First-principles data

Q: What does r2SCAN meta-GGA give for V_Si in niobium disilicide (NbSi2) (P6222) (remark: not checked against measurements)?
A: The migration volume (along c) is 2.2 Å³, the Vineyard attempt frequency (along c) is 8.7 THz and the magnitude of the saddle's imaginary frequency (along c) is 4.0 THz.

Q: What does r2SCAN meta-GGA give for a Ga atom (bonded to 4 O; 3.94 Å from the defect) at interstitial H (charge -1; as H on metal; nearest metals Zn at 1.6 Å, Zn at 1.7 Å, In at 2.6 Å, Ga at 2.9 Å and Zn at 3.2 Å) in a-In–Ga–Zn–O with cation ratio In:Ga:Zn = 2:1:1 (remark: such values missed their lab check; a learned potential made the glass; usually not the lowest form at this charge; includes a lasting rearrangement of the glass)?
A: The quadrupole coupling C_Q of ⁷¹Ga is 21.1 MHz and the field-gradient asymmetry η is 0.68.

Q: What does r2SCAN+rVV10 give for atomic N adsorbed on α-cristobalite SiO2(101) with 4.9 Si-CH3 per nm² (coverage 0.61 per nm²) (remark: at best metastable, as a reacted form is lower in r2SCAN+rVV10)?
A: The shortest nonbonded distance from adsorbate N to surface H is 2.61 Å.

Q: What does DFT (PBEsol) give for the perovskite phase of NaTaO3 ((001) film at 0% biaxial strain, space group Pnma, pseudocubic axes a ≤ b) (remark: the same calculation in r2SCAN+rVV10 missed its lab check; r2SCAN+rVV10 missed a lab check of how strain shifts anatase's soft mode; the soft mode is very sensitive to the pseudopotentials)?
A: The soft-mode frequency along a is 101 cm-1, the soft-mode frequency along b is 82 cm-1, the soft-mode frequency along c is 82 cm-1, the soft-mode share of the ionic permittivity along a is 0.93, the soft-mode share of the ionic permittivity along b is 0.58 and the soft-mode share of the ionic permittivity along c is 0.49.

Task: estimate the r2SCAN+rVV10 result for zinc blende Zn0.67Mg0.33O with uncompensated vacancies on 6.25% of the O sites (stress-free, one quasi-random Zn32Mg16O45 cell).
Answer: mean Bader charge of Zn 1.14 e, mean Bader charge of Mg 1.73 e and mean Bader charge of O -1.43 e

Q: What does ωB97M-V//PBE0-D3(BJ) give for the gas-phase reaction WO2(NEtMe)2 → WO2(NEtMe) + NEtMe (remark: not checked against measurements)?
A: The bond dissociation enthalpy at 298 K is 358.0 kJ/mol, the Gibbs energy of reaction at 298 K and 1 bar is 298 kJ/mol, the Gibbs energy of reaction at 500 K and 1 bar is 256 kJ/mol and the Gibbs energy of reaction at 700 K and 1 bar is 214 kJ/mol.

Task: estimate the r2SCAN-D4/SMD//B3LYP-D4 with 12 explicit outer waters result for [Zr(OH)2(H2O)6]²⁺ + H3PO4 ⇌ [Zr(H2PO4)(OH)(H2O)6]²⁺ + H2O in water (ligand, in any protonation state: phosphate) (remark: not checked against measurements, and ωB97M-V/SMD's mean absolute error on binding constants is 1.8 log units).
Answer: log10 of the equilibrium constant at 25 °C 1.4

Q: What does ωB97M-V/SMD//B3LYP-D4 with 12 explicit outer waters give for aqueous [Co(C5H7O2)(H2O)4]⁺ (octahedral, quartet, ligand bound by 2 carbonyl O; ligand, in any protonation state: acetylacetonate)?
A: The total intrinsic atomic orbital charge on the outer waters is 0.24 e.

Q: What does HSE06 (partly with r2SCAN force constants) + T-matrix and Boltzmann transport give for Al on C's site in 4H-SiC (P63mc) (4H polytype, hexagonal (h) C site, charge -1, no free-carrier scattering, 1e20 defects/cm³, averaged over directions) (remark: the same calculation in r2SCAN missed its lab check on dopants that give free carriers; the defect's scattering is probably a little low; from a small supercell, whose images affect the defect strongly)?
A: The lattice thermal conductivity at 300 K (free paths limited by boundaries to 20 nm) is 23.7 W/(m K), the lattice thermal conductivity at 300 K (free paths limited by boundaries to 100 nm) is 49.2 W/(m K) and the lattice thermal conductivity at 300 K (free paths limited by boundaries to 1000 nm) is 95.1 W/(m K).

Q: What does PBEsol ΔSCF on r2SCAN+rVV10 geometries give for a C atom (bonded to 2 O and C) of intact adsorbed acetic acid on Ir(111)-(2×2)-O (θ = 1/4, fcc sites) (coverage 0.98 per nm²) (remark: at best metastable, as a reacted form is lower)?
A: The core-level C 1s binding energy (from the Fermi level, calibrated to one measured line) is 287.64 eV.

Task: estimate the detailed balance with unit sticking on optB88-vdW//rev-vdW-DF2 result for CH3C(CH3)NH adsorbed on W(110) (remark: the same calculation in rev-vdW-DF2 missed its lab check on binding energies).
Answer: log10 of the desorption rate constant in s⁻¹ (200 °C) -5.1, log10 of the desorption rate constant in s⁻¹ (300 °C) -1.0 and log10 of the desorption rate constant in s⁻¹ (400 °C) 1.8

Q: What does rev-vdW-DF2 give for the O-transfer step from adsorbed RhO2 to the Rh(111) surface, RhO2* → RhO* + O*?
A: The Rh-O distance in the transition state (breaking bond) is 2.50 Å, the magnitude of the transition state's imaginary frequency (rigid slab) is 131 cm-1, the net Bader charge on the adsorbate in the transition state is -1.14 e and the zero-point correction to the forward barrier is -0.02 eV.

Q: What does optB88-vdW//rev-vdW-DF2 give for the conversion of adsorbed CH2C(C)O and adsorbed oxygen into adsorbed CHC(C)O and adsorbed OH on Mo(321) (remark: the same calculation in rev-vdW-DF2 missed its lab check)?
A: The activation barrier from the separately adsorbed reactants is 1.42 eV.

Q: What does DD-RSH-CAM give for interstitial Ta in As2Se3 (C2/m) (remark: the guest may have taken a host atom's site)?
A: The distance from the Ta atom to its nearest neighbour, Se (charge +3) is 2.51 Å.

Q: What does HSE06 on r2SCAN+rVV10 geometries give for Mg-doped wurtzite ZnO with Mg on 33.3% of cation sites ((0001) film at -3% biaxial strain, one quasi-random Zn32Mg16O48 cell, uniform polarization reversal through the layered hexagonal structure) (remark: not checked against measurements)?
A: The switching barrier is 366.5 meV per formula unit.

Q: What does r2SCAN meta-GGA give for a Ga atom (bonded to 5 O at 1.84 to 2.02 Å) in a-Ga-Zn-O (cation ratio Ga:Zn = 5:1) (defect-free, quenched sample 1) (remark: such values missed their lab check; a learned potential made the glass)?
A: The quadrupole coupling C_Q of ⁷¹Ga is -11.9 MHz and the field-gradient asymmetry η is 0.62.

Task: estimate the PBE0-D3(BJ)//ωB97X-D3(BJ) result for the gas-phase dissociative ionization e⁻ + BH2(OSiMe3) → BH(OSiMe3)⁺ + H + 2 e⁻ (remark: not checked against measurements).
Answer: thermochemical threshold energy at 0 K 9.86 eV

Q: What does r2SCAN meta-GGA give for a Ga atom (bonded to 4 O; 1.55 Å from the defect) at an O vacancy (charge +2; the missing O was bonded to 1 In and 2 Ga; nearest metals Ga at 1.6 Å, Ga at 2.1 Å, In at 2.3 Å, In at 3.3 Å and Zn at 3.6 Å) in amorphous InGaZnO4 cooled from the melt at 270 K/ps (remark: not checked against measurements; a learned potential made the glass; includes a lasting rearrangement of the glass; without the cell's charged background, about 0.2 eV higher per unit of positive charge; with the core hole its sign may differ)?
A: The initial-state Ga 1s binding-energy shift (relative to its element's mean in the defect-free film) is 0.21 eV and the initial-state Ga 1s binding-energy shift (relative to the same atom without the defect) is 0.52 eV.

Q: What does rev-vdW-DF2 give for c-C(CH2CH3)CH(O)CHCHCHCH/Ru(10-15) (remark: this method missed its lab check)?
A: The formation energy (against CH4(g), H2O(g) and H2(g)) is 5.47 eV.

Task: estimate the rev-vdW-DF2//r2SCAN+rVV10 result for the reaction SiMe2(C2H4CF3)(NMe2) → C7H15F3NSi* + H* (by C-H scission; SiMe2(C2H4CF3)(NMe2) = (dimethylamino)dimethyl(3,3,3-trifluoropropyl)silane) on clean Cu(111) (0.88 nm² cell) (remark: r2SCAN+rVV10 missed its lab check on barriers; crowded by its periodic images).
Answer: activation barrier (from the adsorbed state) 0.89 eV and transition-state energy (relative to the separated reactants) 0.10 eV

Q: What does r2SCAN+rVV10//rev-vdW-DF2 give for the reaction Ta((CH3)3CN)(N(CH3)2)* → Ta(N(CH3)2)* + (CH3)3CN* on Si-terminated TaSi2(10-12) (remark: the same calculation in rev-vdW-DF2 missed its lab check)?
A: The activation barrier from the adsorbed reactant is 1.71 eV.

Task: estimate the r2SCAN meta-GGA result for an O atom (bonded to 3 Zn; to 1 In and 3 Zn without the defect; 2.88 Å from the defect) at interstitial H (charge -1; as a hydroxyl; nearest metals In at 2.3 Å, Zn at 2.4 Å, Zn at 2.5 Å, Zn at 2.5 Å and Zn at 2.6 Å) in a-In-Zn-O (cation ratio In:Zn = 1:5) (remark: such values missed their lab check; a learned potential made the glass; metals trap two of the electrons, and in HSE06 such forms are almost never as stable as charge +1).
Answer: quadrupole coupling C_Q of ¹⁷O 2.93 MHz and field-gradient asymmetry η 0.30

Task: estimate the r2SCAN ΔSCF on r2SCAN+rVV10 geometries result for a Cl atom (bonded to B, and to Hf of the surface) of intact adsorbed BCl3 on amorphous HfO2 with 6.7 OH per nm² (coverage 0.84 per nm²) (remark: its lab check passed, but had no case like this; one small patch, and a learned potential made the glass; a bond of the surface opens).
Answer: core-level Cl 2p3/2 binding energy (from the vacuum level of the adsorbate-free surface, calibrated to one measured line) 203.57 eV

Task: estimate the ωB97M-V//ωB97X-D3(BJ) result for the dissociation of BFI2⁻ into BI2 and F⁻ in the gas phase (remark: not checked against measurements).
Answer: dissociation energy at 0 K 4.47 eV

Task: estimate the rev-vdW-DF2 result for an antiparallel PtS2 bilayer undergoing an interlayer translation from the AbC AcB to the AbC BaC registry (at -4% biaxial strain, sites lettered from the bottom, anions in capitals) (remark: not checked against measurements).
Answer: lattice constant (fixed at the lone layer's with this strain) 3.405 Å, change in the electrostatic potential step (vacuum above minus below) -181.9 mV, switchable 2D polarization (half the magnitude of the change in the vertical dipole per area) 0.805 pC/m, 2D elastic constant C11 of one layer 91.7 N/m and 2D elastic constant C12 of one layer 32.5 N/m

Task: estimate the HSE06 + a hydrogenic model with r2SCAN's band mass result for Si_B in zinc-blende boron monophosphide (F-43m) (remark: this method missed its lab check).
Answer: transition level above valence band (+1/0) 1.91 eV and transition level below conduction band (+1/0) 0.06 eV

Q: What does transition-state theory on rev-vdW-DF2//r2SCAN+rVV10 give for the reaction Ru(CO)3(tmm·H)* + H2 → Ru(CO)2(tmm·H)(H2)* + CO on hydroxylated monoclinic ZrO2(-111), with 4.5 bridging OH per nm², carrying the product of O-H* + Ru(tmm)(CO)3 → O-Ru(CO)3(tmm·H)* (1.33 nm² cell, gas at 10 Pa) (remark: not checked against measurements; a lower path may exist; the ligand could probably leave far faster unaided)?
A: The log10 of the net rate per site in s⁻¹, ignoring competing reactions (150 °C) is -6.5, the log10 of the net rate per site in s⁻¹, ignoring competing reactions (250 °C) is -4.2, the log10 of the net rate per site in s⁻¹, ignoring competing reactions (350 °C) is -2.7 and the log10 of the net rate per site in s⁻¹, ignoring competing reactions (450 °C) is -1.6.

Task: estimate the r2SCAN+rVV10 result for regular Zn-O bond near the a-Al2O3/a-InGaZn4O7 interface (0.2 Å into the amorphous Al2O3 from interface 1, total charge 0, reaction: among the atoms of Zn-O + HF, a step that breaks Zn-O, O-H, O-Al, Al-O, Al-O, Al-O, Al-O and F-H and forms Ga-O, O-Al, O-Al, O-Al, Al-O, Al-F, Al-O, Al-O, Al-O, Al-F, Al-O and O-H) (remark: one path at one site in one model; a more direct path may be much lower; an end point may not be fully relaxed; more than one step, with one saddle converged; the products have a lower arrangement; not checked against measurements).
Answer: reverse barrier 0.74 eV

Task: estimate the RPBE-D3//r2SCAN+rVV10 result for BH3 adsorbed on bare anatase TiO2(101) (coverage 0.86 per nm², intact) (remark: not checked against measurements).
Answer: adsorption energy (against half a free B2H6 molecule) -0.32 eV

Task: estimate the PBEsol on rescaled r2SCAN geometries result for a self-supporting film (orientation (111), thickness 0.77 nm) of rhodium aluminide (RhAl) (Pm-3m) (9 atomic layers, both faces Al-terminated).
Answer: density of states at the Fermi level 0.287 states/(eV atom)

Q: What does a collision-limit estimate on ωB97M(2)//PBE0-D3(BJ) give for the gas-phase reaction Ti(CF3)(OMe)3 → Ti(CF3)(OMe)2 + OMe (remark: not checked against measurements; a species has a lower, rearranged form)?
A: The log10 of an upper bound on the high-pressure rate constant in s⁻¹ (200 °C) is -25.6, the log10 of an upper bound on the high-pressure rate constant in s⁻¹ (300 °C) is -17.6 and the log10 of an upper bound on the high-pressure rate constant in s⁻¹ (400 °C) is -12.1.

Q: What does HSE06 on r2SCAN geometries give for an O atom (bonded to 4 In; 2.97 Å from the defect) at interstitial H (charge -1; as H on metal; nearest metals In at 1.8 Å, In at 2.1 Å, In at 2.7 Å, Zn at 3.1 Å and Zn at 3.4 Å) in amorphous In-Zn oxide (In:Zn = 2:1) (remark: such values missed their lab check; a learned potential made the glass; usually not the lowest form at this charge)?
A: The quadrupole coupling C_Q of ¹⁷O is -1.96 MHz.